According to PBE+D3(BJ), Al2 Br1 Cl1 Se2 (space group Pmm2, #25) (-1.2% (001) biaxial strain) has a strain-induced change in total energy of 2.772 meV atom⁻¹ and a mean in-plane stress (negative in compression) of -1.597 GPa.
According to DFT (LDA), 2H-Si ((0001) biaxial strain, ε∥ = +4.5%, ε⊥ = 0) has a strain-induced change in total energy of 54.89 meV atom⁻¹ and a mean in-plane stress (negative in compression) of 8.911 GPa.
According to DFT-PBEsol, 4H-Ge (space group P6_3/mmc, #194) (+1.5% (10-10) biaxial strain) has a strain-induced change in total energy of 4.878 meV atom⁻¹ and a mean in-plane stress (negative in compression) of 2.212 GPa.
According to DFT-r2SCAN, Co2Ni3Si10 (space group Immm) (+3% uniaxial strain along [100]) has a strain-induced change in total energy of 7.992 meV atom⁻¹ and a σ (uniaxial, tension positive) of 6.868 GPa.
At the PET-OMat-S (machine-learned potential) level, Cu1 P2 Si1 (space group I-42d, #122) (+2.4% (001) biaxial strain) shows a strain-induced change in total energy of 5.935 meV atom⁻¹ and a mean in-plane stress (negative in compression) of 2.231 GPa.
According to MACE-MPA-0 (machine-learned potential), Al4 Pr1 Y1 (space group F-43m, #216) ((001) biaxial strain, ε∥ = +2%, ε⊥ = 0) has a strain-induced change in total energy of 8.257 meV atom⁻¹ and a mean in-plane stress (negative in compression) of 3.038 GPa.
According to optB88-vdW, Mg1 O2 Zn1 (space group P-4m2, #115) (-1.5% (001) biaxial strain) has a strain-induced change in total energy of 1.544 meV atom⁻¹ and a mean in-plane stress (negative in compression) of -1.423 GPa.
At the PET-OMat-S (machine-learned potential) level, orthorhombic NiSi (space group Pnma, #62) (+2% (001) biaxial strain) shows a strain-induced change in total energy of 6.856 meV atom⁻¹ and a mean in-plane stress (negative in compression) of 4.488 GPa.
At the DFT-PBEsol level, Cd3 O4 Zn1 (space group P-43m, #215) (+1% (001) biaxial strain) shows a strain-induced change in total energy of 0.397 meV atom⁻¹ and a mean in-plane stress (negative in compression) of 0.468 GPa.
According to DFT-PBEsol, ScGaB2N4 (space group Amm2) (-0.5% uniaxial strain along [010]) has a strain-induced change in total energy of 0.296 meV atom⁻¹ and a σ (uniaxial, tension positive) of -1.906 GPa.
According to SevenNet-l3i5 (machine-learned potential), Ga2PBi (space group R3m) (-3% uniaxial strain along [0001]) has a strain-induced change in total energy of 4.794 meV atom⁻¹ and a σ (uniaxial, tension positive) of -1.951 GPa.
At the PET-OMat-S (machine-learned potential) level, As1 In3 N1 P1 (space group P3m1, #156) (+0.75% [0001] uniaxial strain) shows a strain-induced change in total energy of 0.443 meV atom⁻¹ and a σ (uniaxial, tension positive) of 0.776 GPa.
According to PET-OMat-S (machine-learned potential), Al1 Ga2 Sb3 (space group Imm2, #44) (-3% [100] uniaxial strain) has a strain-induced change in total energy of 6.948 meV atom⁻¹ and a σ (uniaxial, tension positive) of -2.470 GPa.
According to DFT-r2SCAN, beta-NiZn (space group Pm-3m) (-2.4% uniaxial strain along [001]) (remark: doubtful) has a strain-induced change in total energy of 0.158 meV atom⁻¹.
At the DFT-PBEsol level, Pt1 Si4 Ti1 Zr2 (space group Pm, #6) ((001) biaxial strain, ε∥ = -3%, ε⊥ = 0) shows a strain-induced change in total energy of 35.59 meV atom⁻¹ and a mean in-plane stress (negative in compression) of -12.21 GPa.
At the SevenNet-l3i5 (machine-learned potential) level, Ga4 Mg1 O8 Zn1 (space group F-43m, #216) ((110) biaxial strain, ε∥ = +2.4%, ε⊥ = 0) shows a strain-induced change in total energy of 14.21 meV atom⁻¹ and a mean in-plane stress (negative in compression) of 8.359 GPa.